When the gas-phase ion-pair formation e⁻ + CoCp(thf) → CoCp⁻ + THF⁺ + e⁻ (thf: tetrahydrofuran) is calculated with PBE0-D3(BJ)//ωB97X-D3(BJ) (remark: not checked against measurements; a structure keeps a stray imaginary mode), the minimum energy thermochemically required for the reaction at 0 K is 9.29 eV.

We ran RPBE//r2SCAN+rVV10 on a neutral N atom on Si's site in clean Si(001)-2×1 terminated by a monolayer of P (2.36 nm² supercell) (remark: r2SCAN+rVV10 missed its lab check; includes a rearrangement of the surface; the dopant has lost some of that site's bonds) and found that its layer-9-to-layer-2 segregation energy, negative values favour segregation is -0.03 eV and its E_seg(9→3), inter-row site, negative = favourable is 0.28 eV.

When the Zr(In)–O(i) center in bixbyite indium sesquioxide (charge 0, spin 1/2, on the In site with 6 O at a mean 2.19 Å, about C1 symmetry, nucleus: O with 3 In at 2.11 to 2.23 Å and 1 Zr at 2.18 Å, 2.49 Å from the atom with the most spin) is calculated with DD-PBE0 on HSE06 geometries (remark: this charge is never the stable one), the ¹⁷O isotropic hyperfine coupling constant is -6.92 MHz, the anisotropic part b of the ¹⁷O hyperfine interaction (A∥ = a_iso + 2b) is -4.43 MHz and the site spin magnetisation (Voronoi-cell integration) is 0.023 electrons.

We ran r2SCAN+rVV10 on a surface O atom (bonded to O and 3 La; 2.6 Å below the adsorbate-free surface's top heavy atom) beside reacted Cl2 (split into 2 × Cl (on La)) on hydroxylated hexagonal La2O3(0001) (10.0 OH/nm²) (coverage = 0.83/nm2) (remark: one of several forms of this termination; the surface is metastable, as it has a lower form; other products may be lower) and found that its bonded O–O distance is 1.47 angstrom, its distance from O to its nearest bonded La neighbour is 2.49 angstrom and its longest O–La bond length is 2.52 angstrom.

When a Si dangling bond backed by two O and one Si near the SiO2/Si(111) interface (1.4 Å into the amorphous SiO2 from interface 1, total charge 0, reaction: Si• + HCl → Si-Cl + H) is calculated with r2SCAN+rVV10 (remark: one path at one site in one model; the released atom ends up bonded, not free; the start was held apart, and is no minimum; more than one step, with one saddle converged; the path dips below its start; not checked against measurements), the energy barrier from the initial state to the transition state is 0.15 eV.

We ran r2SCAN on F trapped at a vacancy of V in VC (Fm-3m) (F next to 5 V and 10 C, host C displaced off the lattice sites) (remark: run without spin, though r2SCAN would give the crystal moments) and found that its lowest of the three local vibrational mode energies of F (host atoms fixed) is 33 meV, its second-lowest of the three local vibrational mode energies of F (host atoms fixed) is 34 meV and its highest vibrational mode energy ħω of F (host atoms fixed) is 40 meV.

When a Sb(Ga) center in CuAu-type As2GaIn (total spin moment of 0 μB in the +2 charge state and 1 μB in the +1 charge state) is calculated with DD-r2SCAN + one-dimensional multiphonon theory with HSE06 coupling (remark: other routes probably dominate; such values missed their lab check badly, and real capture can be far faster), the direct multiphonon hole capture cross-section at 300 K, charge state +1 is 2.7e-18 cm².

When a W(Ga) center in luzonite AlAs4Ga3 (chemically ordered alloy, elemental reservoirs (Δμ_i = 0 for all species)) is calculated with rev-vdW-DF2 with HSE06 band edges (remark: not checked against measurements), the defect formation energy E^f for a mid-gap Fermi level is 3.66 eV and the most stable charge state with the Fermi level at midgap is 1 e.

We ran LAK on r2SCAN geometries on an O atom (bonded to 1 In and 2 Ga; 3.19 Å from the defect) at an O vacancy (charge +2; the missing O was bonded to 2 In and 1 Ga; nearest metals Ga at 2.0 Å, In at 2.4 Å, In at 2.4 Å, Zn at 3.1 Å and Ga at 3.3 Å) in amorphous multicomponent oxide with In, Ga and Zn cations in a mole ratio of 2:1:2 (remark: such values missed their lab check; a learned potential made the glass) and found that its ¹⁷O quadrupolar coupling constant C_Q is 4.70 MHz.

When the band of the bend of OH bonded to Hf and Mo (the higher in wavenumber of 2 such; one mode per cell) at the reacting site after the step O-MoF5* + H2O → O-MoF4(OH)* + HF (earlier: MoF6 binds at O-H and loses F as HF) on hydroxylated (-111) face of monoclinic-phase HfO2 with singly coordinated OH at 2.3 nm⁻² and bridging OH at 2.3 nm⁻² (1.3 nm² surface cell) is calculated with PBEsol (remark: not checked against measurements; other bonds also changed, which the equation doesn't show; the product may have lower forms; rough, from few k-points), the IR intensity per cell summed over both in-plane directions is 81 km/mol.

We ran r2SCAN+rVV10 on the reaction Zr-O + HBr → Zr-Br + H-O of one molecule with one Zr-O bond in ZrO2 in the amorphous state (bare site, one Zr–O bond (1.96 Å, Zr–O–Zr angle 146°) chosen for a low-lying TS, with 6 O around the Zr to be attacked and 2 Zr around the leaving O) (remark: a learned potential made the glass) and found that its Bader charge on Zr at the site of attack is 2.64 e and its leaving O Bader charge is -1.28 e.

We ran r2SCAN on an O atom (bonded to 2 Ga and 1 Zn; to 2 Ga and 2 Zn without the defect; 3.75 Å from the defect) at an O vacancy holding one H (charge -1; as H on metal; the missing O was bonded to 2 Ga and 1 Zn; nearest metals Ga at 1.7 Å, Zn at 2.0 Å, Ga at 2.5 Å, Zn at 3.0 Å and Ga at 3.1 Å) in amorphous gallium zinc oxide with an atomic Ga:Zn ratio of 2:1 (remark: not checked against measurements; a learned potential made the glass; metals trap two of the electrons; without the cell's charged background, about 0.2 eV higher per unit of positive charge; with the core hole its sign may differ) and found that its initial-state O 1s core-level binding energy shift relative to the O average in the defect-free film is -0.56 eV and its initial-state oxygen 1s core-electron binding energy minus that of the same atom without the defect is -0.17 eV.